cubic Cd2Pt3P (P4132, No. 213)
functional: r²SCAN
formation enthalpy: -0.41 eV/atom

PbBe4TiO7 (P63mc)
functional: an optimally tuned hybrid (PBE-based, with a spin-orbit correction)
calculated difference between the minimum direct gap and the fundamental gap with the optimally tuned hybrid functional: 0.00 eV

trigonal Nb6Li5KO12 (P-3m1, No. 164)
functional: r2SCAN, with faces that a learned potential relaxed and DFT didn't
energy of formation of a 5 nm nanocrystal based on surface slabs optimised with an ML potential instead of DFT: -2.440 eV/atom

monoclinic MoWY2O6 (P21/c, No. 14)
functional: r2SCAN+U
net spin moment: 0.00 μB/atom

monoclinic Al2Mg2Ba2Li2GeSiN8 (C2, No. 5)
functional: r²SCAN
ρ: 4.41 g/cc
ΔE vs. competing phases: 31 meV atom⁻¹
cohesive energy of the solid: 4.66 eV/atom

monoclinic CdCaSi2P4 (Pc, No. 7)
functional: r²SCAN
net spin moment: 0.00 μB/atom

rhombohedral Cd5SeS4 (R3m, No. 160)
functional: HSE06
calculated minimum direct band gap: 1.71 eV

Rb3K3Sn2O3I4 (P-3m1)
functional: r2SCAN+rVV10
ρ: 4.12 g/cc
ΔE vs. competing phases: 25 meV atom⁻¹
cohesive energy of the solid: 3.42 eV/atom

(20-23) hexagonal CdZr2O surface (P63/mmc, No. 194)
functional: r²SCAN
specific surface energy: 1.31 J m-2

triclinic ruthenium monophosphide (RuP) (P-1, No. 2)
functional: r²SCAN
net spin moment: 0.00 μB/atom

rhombohedral Hf2Sc2KN5 (R-3m, No. 166)
functional: r²SCAN
weighted surface energy γ̄ (Wulff shape): 1.12 J m-2
proportion of the equilibrium particle surface occupied by the dominant facet type: 70 %
flatness of the equilibrium crystal habit: 1.67
elongation of the Wulff polyhedron: 1
Wulff crystal sphericity: 0.81
energy of formation of a 5 nm nanocrystal: -1.708 eV/atom

cubic Al2Ga3In3As8 (I-43m, No. 217)
functional: r2SCAN+rVV10
compression modulus: 69 GPa